Task: estimate the optB88-vdW//rev-vdW-DF2 result for SiBr3Cl adsorbed on Si-terminated TiSi(210) (axes b < c < a) (remark: the same calculation in rev-vdW-DF2 missed its lab check).
Answer: chemisorption or physisorption energy (negative if bound) -0.86 eV and E_f (vs. HCl(g), SiH₄(g), HBr(g), H₂(g)) -3.98 eV